Compound & Space group & Method & Remark & avg. distance from Lu to its 6 NNs [Å] \\
\hline
M'-LuTaO$_4$ & - & DFT-r2SCAN & - & 2.269 \\
LuInAl2O6 & R3 & DFT-PBEsol & doubtful & 2.231 \\